DFT results

arsenic(V) sulfide (Fdd2, #43) by HSE06 => computed VBM–CBM gap 3.0 eV; vs observed: As2S5 (amorphous): optical gap 2.2 eV (optical absorption edge)